Sb in bcc Mo at the Σ = 3 symmetric tilt boundary, GB plane (111), rotation axis [1-10], 0.69 nm² per solute atom by r2SCAN (remark: this method missed its lab check) => segregation energy from a substitutional site in bulk Mo (negative if bound) (most stable site) -1.19 eV
Hf at the coincidence interface of Mo(001) with TiN(001), substituting for Mo 1.2 Å from the interface plane, one solute atom per 0.79 nm², matched at 8:9 surface cells, rotated by 45°, TiN strained by -0.7% and -0.7% by r2SCAN (remark: not checked against measurements; an idealized interface, with no sites tried inside the TiN) => segregation energy from a substitutional site in bulk Mo (negative if bound) -0.44 eV